Computed values

Compound	Symmetry	System	Functional	Remark	Result
SrTl2O2	R-3m	-	SevenNet-0+D3(BJ) (machine-learned potential)	-	bulk modulus B0 37 GPa
Ca2RuRhO6	C2/m	(110) surface, 8.9 Å film	DFT (r2SCAN)	doubtful: it includes the strain energy of another functional's geometry	surface formation energy 1.62 J/m²
Y4PtZn2Al	R-3m	-	DFT (r2SCAN)	-	DOS near EF (about ±0.4 eV) 0.513 states/eV per atom
K₃AuSn₄	Pmmn, orthorhombic	neutral Sn vacancy (site 2 of 2), 32-atom cell, from the pure elements	hybrid DFT (HSE06)	doubtful: it includes the strain energy of another functional's geometry	defect formation enthalpy ΔHf 1.60 eV